{"compound": "CaNiGa₂(001) surface", "space_group": "No. 63", "system": "10.3 Å thick film", "method": "PBEsol", "density of states within about 0.2 eV of the Fermi energy [states/eV per atom]": 0.534}
{"compound": "Mn₃Si(001) surface", "space_group": "No. 59", "system": "4.2 Å thick film", "method": "r2SCAN", "remark": "doubtful: the cells may differ in a second way, such as a distortion that only some of them made, so their differences needn't come from the stated change", "density of states within about 0.2 eV of the Fermi energy [states/eV per atom]": 0.933, "spin polarization ratio near the Fermi energy [%]": -23.24, "maximum local spin moment [Bohr magnetons]": 3.211}
{"compound": "V3Cu2", "space_group": "I4/mmm", "system": "(001) surface, 6.9 Å film", "method": "PBEsol", "density of states within about 0.2 eV of the Fermi energy [states/eV per atom]": 1.276}
{"compound": "FeCo₄Ni₈(100) surface", "space_group": "No. 12", "system": "11.7 Å thick film", "method": "BEEF-vdW", "density of states within about 0.2 eV of the Fermi energy [states/eV per atom]": 1.190, "spin polarization ratio near the Fermi energy [%]": -77.22, "maximum local spin moment [Bohr magnetons]": 2.721}
{"compound": "Ti₄MoC₄(001) surface", "space_group": "No. 87", "system": "6.5 Å thick film", "method": "HSEsol+SOC", "density of states within about 0.2 eV of the Fermi energy [states/eV per atom]": 0.320}
{"compound": "CaC₆", "space_group": "No. 166", "method": "HSEsol", "density of states within about 0.2 eV of the Fermi energy [states/eV per atom]": 0.173}
{"compound": "MnPt₃Cu", "space_group": "No. 63", "method": "r2SCAN+rVV10", "remark": "not the ground state", "density of states within about 0.2 eV of the Fermi energy [states/eV per atom]": 0.705, "spin polarization ratio near the Fermi energy [%]": 15.81, "maximum local spin moment [Bohr magnetons]": 4.048}
{"compound": "TaPt₂", "space_group": "No. 63", "method": "MS-PBEl", "density of states within about 0.2 eV of the Fermi energy [states/eV per atom]": 0.370}
{"compound": "FeB", "space_group": "Cmcm", "system": "(100) surface, 4.2 Å film", "method": "r2SCAN", "density of states within about 0.2 eV of the Fermi energy [states/eV per atom]": 0.722, "spin polarization ratio near the Fermi energy [%]": -42.45, "maximum local spin moment [Bohr magnetons]": 2.403}
{"compound": "NbPtGe(112̄0) surface", "space_group": "No. 187", "system": "12.9 Å thick film", "method": "HSE06", "remark": "doubtful", "density of states within about 0.2 eV of the Fermi energy [states/eV per atom]": 0.543}
{"compound": "Ru₂Ni₃Cu₂", "space_group": "No. 166", "method": "r2SCAN+rVV10", "density of states within about 0.2 eV of the Fermi energy [states/eV per atom]": 1.012, "spin polarization ratio near the Fermi energy [%]": -38.45, "maximum local spin moment [Bohr magnetons]": 0.830}
{"compound": "gamma′-Ni3Al", "space_group": "Pm-3m", "system": "(311) surface, 6.4 Å film", "method": "HSE06", "density of states within about 0.2 eV of the Fermi energy [states/eV per atom]": 0.266, "spin polarization ratio near the Fermi energy [%]": 30.00, "maximum local spin moment [Bohr magnetons]": 0.886}
{"compound": "MnPtGe", "space_group": "No. 187", "method": "LDA", "density of states within about 0.2 eV of the Fermi energy [states/eV per atom]": 0.493, "average Fermi velocity [10⁵ m/s]": 4.366, "spin polarization ratio near the Fermi energy [%]": -23.86, "maximum local spin moment [Bohr magnetons]": 3.219}
{"compound": "Zr3Ir2PdAl3", "system": "(10-10) film, about 12 Å thick (on the ordered crystal's own axes)", "method": "PBEsol", "density of states within about 0.2 eV of the Fermi energy [states/eV per atom]": 0.688}
{"compound": "LiBi", "space_group": "P4/mmm", "method": "PBEsol", "density of states within about 0.2 eV of the Fermi energy [states/eV per atom]": 0.320, "average Fermi velocity [10⁵ m/s]": 13.60}
{"compound": "TaNiB", "space_group": "No. 63", "method": "HSE12s", "density of states within about 0.2 eV of the Fermi energy [states/eV per atom]": 0.228}